Simulation summary

detailed balance with unit sticking on r²SCAN+rVV10//rev-vdW-DF2 predicts that Al(iPr-amd)(C2H5)2 adsorbed on Al/Co-terminated CoAl(110) (iPr-amd: N,N'-diisopropylacetamidinate) (remark: the same calculation in rev-vdW-DF2 missed its lab check on binding energies; some starts fell apart, so it may be short-lived; the slab's lower magnetic state isn't used) has a log10 of the thermal desorption rate constant k_des in s⁻¹ at 200 °C of 3.6, a log10 of the thermal desorption rate constant k_des in s⁻¹ at 300 °C of 6.7 and a log10 of the thermal desorption rate constant k_des in s⁻¹ at 400 °C of 8.8.
detailed balance with unit sticking on optB88-vdW//rev-vdW-DF2 gives HCOOH adsorbed on Ru(0001) (remark: the same calculation in rev-vdW-DF2 missed its lab check on binding energies) a log10 of the thermal desorption rate constant k_des in s⁻¹ at 200 °C of 7.7, a log10 of the thermal desorption rate constant k_des in s⁻¹ at 300 °C of 9.2 and a log10 of the thermal desorption rate constant k_des in s⁻¹ at 400 °C of 10.2.
detailed balance with unit sticking on rev-vdW-DF2 predicts that CH2NH adsorbed on Mo/N-terminated β-Mo2N(001) (remark: this method missed its lab check on binding energies) has a log10 of the thermal desorption rate constant k_des in s⁻¹ at 200 °C of -8.9, a log10 of the thermal desorption rate constant k_des in s⁻¹ at 300 °C of -4.2 and a log10 of the thermal desorption rate constant k_des in s⁻¹ at 400 °C of -1.0.
detailed balance with unit sticking on optB88-vdW//rev-vdW-DF2 predicts that C2H4/Rh(111) (remark: the same calculation in rev-vdW-DF2 missed its lab check on binding energies) has a log10 of the thermal desorption rate constant k_des in s⁻¹ at 200 °C of 3.6, a log10 of the thermal desorption rate constant k_des in s⁻¹ at 300 °C of 5.7 and a log10 of the thermal desorption rate constant k_des in s⁻¹ at 400 °C of 7.2.
detailed balance with unit sticking on rev-vdW-DF2 gives Al(CH3CH(CH2)CH3)2(CH3) adsorbed on Al-terminated Al3Ti(110) (remark: this method missed its lab check on binding energies; some starts fell apart, so it may be short-lived) a log10 of the thermal desorption rate constant k_des in s⁻¹ at 200 °C of 8.8, a log10 of the thermal desorption rate constant k_des in s⁻¹ at 300 °C of 10.6 and a log10 of the thermal desorption rate constant k_des in s⁻¹ at 400 °C of 11.8.
detailed balance with unit sticking on optB88-vdW//rev-vdW-DF2 predicts that the SiCl2–TiSi2(131) adsorption system (Strukturbericht C54 substrate, Si/Ti termination, Miller indices in the a < b < c setting) (remark: the same calculation in rev-vdW-DF2 missed its lab check on binding energies; some starts fell apart, so it may be short-lived) has a log10 of the thermal desorption rate constant k_des in s⁻¹ at 200 °C of -17.4, a log10 of the thermal desorption rate constant k_des in s⁻¹ at 300 °C of -11.4 and a log10 of the thermal desorption rate constant k_des in s⁻¹ at 400 °C of -7.2.
detailed balance with unit sticking on rev-vdW-DF2 gives atomic I adsorbed on Co(0001) (remark: this method missed its lab check on binding energies) a log10 of the thermal desorption rate constant k_des in s⁻¹ at 200 °C of -20.3, a log10 of the thermal desorption rate constant k_des in s⁻¹ at 300 °C of -14.3 and a log10 of the thermal desorption rate constant k_des in s⁻¹ at 400 °C of -10.1.
detailed balance with unit sticking on optB88-vdW//rev-vdW-DF2 predicts that CH3CH2I adsorbed on Mo(110) (remark: the same calculation in rev-vdW-DF2 missed its lab check on binding energies) has a log10 of the thermal desorption rate constant k_des in s⁻¹ at 200 °C of 1.6, a log10 of the thermal desorption rate constant k_des in s⁻¹ at 300 °C of 4.1 and a log10 of the thermal desorption rate constant k_des in s⁻¹ at 400 °C of 5.8.
detailed balance with unit sticking on r²SCAN+rVV10//rev-vdW-DF2 predicts that CH3NC(CH3)NCO/Cu(111) (remark: the same calculation in rev-vdW-DF2 missed its lab check on binding energies) has a log10 of the thermal desorption rate constant k_des in s⁻¹ at 200 °C of 1.1, a log10 of the thermal desorption rate constant k_des in s⁻¹ at 300 °C of 4.1 and a log10 of the thermal desorption rate constant k_des in s⁻¹ at 400 °C of 6.2.
detailed balance with unit sticking on rev-vdW-DF2 gives Al(Me-amd)Cl2 on the Al/Ni-terminated NiAl(110) surface (Me-amd: N,N'-dimethylacetamidinate) (remark: this method missed its lab check on binding energies) a log10 of the thermal desorption rate constant k_des in s⁻¹ at 200 °C of 3.9, a log10 of the thermal desorption rate constant k_des in s⁻¹ at 300 °C of 6.6 and a log10 of the thermal desorption rate constant k_des in s⁻¹ at 400 °C of 8.4.
detailed balance with unit sticking on rev-vdW-DF2 gives MoOI2 adsorbed on Si-terminated hexagonal MoSi2(10-11) (remark: this method missed its lab check on binding energies) a log10 of the thermal desorption rate constant k_des in s⁻¹ at 200 °C of -29.9, a log10 of the thermal desorption rate constant k_des in s⁻¹ at 300 °C of -21.3 and a log10 of the thermal desorption rate constant k_des in s⁻¹ at 400 °C of -15.4.
detailed balance with unit sticking on r²SCAN+rVV10//rev-vdW-DF2 gives Al(C2H5)Cl2 adsorbed on Al/Rh-terminated RhAl(110) (remark: the same calculation in rev-vdW-DF2 missed its lab check on binding energies) a log10 of the thermal desorption rate constant k_des in s⁻¹ at 200 °C of -5.6, a log10 of the thermal desorption rate constant k_des in s⁻¹ at 300 °C of -1.6 and a log10 of the thermal desorption rate constant k_des in s⁻¹ at 400 °C of 1.1.
detailed balance with unit sticking on rev-vdW-DF2 predicts that CH3CH2CHCH2 adsorbed on Ir(211) (remark: this method missed its lab check on binding energies) has a log10 of the thermal desorption rate constant k_des in s⁻¹ at 200 °C of -4.8, a log10 of the thermal desorption rate constant k_des in s⁻¹ at 300 °C of -0.9 and a log10 of the thermal desorption rate constant k_des in s⁻¹ at 400 °C of 1.8.
detailed balance with unit sticking on r²SCAN+rVV10//rev-vdW-DF2 predicts that HCN on Si-terminated CoSi2(111) (remark: the same calculation in rev-vdW-DF2 missed its lab check on binding energies) has a log10 of the thermal desorption rate constant k_des in s⁻¹ at 200 °C of 0.4, a log10 of the thermal desorption rate constant k_des in s⁻¹ at 300 °C of 3.3 and a log10 of the thermal desorption rate constant k_des in s⁻¹ at 400 °C of 5.3.
detailed balance with unit sticking on RPBE//rev-vdW-DF2 gives Co/Si-terminated CoSi(100) with adsorbed CH3CH(CH3)NHCCH (remark: the same calculation in rev-vdW-DF2 missed its lab check on binding energies) a log10 of the thermal desorption rate constant k_des in s⁻¹ at 200 °C of -0.3, a log10 of the thermal desorption rate constant k_des in s⁻¹ at 300 °C of 3.1 and a log10 of the thermal desorption rate constant k_des in s⁻¹ at 400 °C of 5.4.
detailed balance with unit sticking on rev-vdW-DF2 gives PH3/PtSi(011), Si-terminated, axes b < a < c (remark: this method missed its lab check on binding energies) a log10 of the thermal desorption rate constant k_des in s⁻¹ at 200 °C of 8.2, a log10 of the thermal desorption rate constant k_des in s⁻¹ at 300 °C of 9.4 and a log10 of the thermal desorption rate constant k_des in s⁻¹ at 400 °C of 10.3.